First-principles data

B<sub>2</sub>NP (P-6m2) by GFN1-xTB (tight binding) (remark: doubtful: it relaxed to a cell whose proportions differ from the given one's by over 8%) => conduction-band effective mass 0.20 m_e